Within HSE06 ΔSCF on r²SCAN+rVV10 geometries, a C atom (in C9H17N2O3Zr; bonded to 2 H, N and O) of the adsorbed product of the step O-Zr(C5H5)(NMe2)2* + O3 → O-Zr(C5H5)(NMe2)(NMeCH2-OOOH)* (earlier: ZrCp(NMe2)3 binds at O-H and loses NMe2 as HNMe2) on hydroxylated α-cristobalite SiO2(101) (single silanols, 4.9 OH/nm²) (at a coverage of 0.61/nm²) (remark: not checked against measurements; the product may have lower forms) is found to have a core-level C 1s binding-energy shift (relative to C bonded to 3 H and N in gaseous ZrCp(NMe2)3) of 1.90 eV.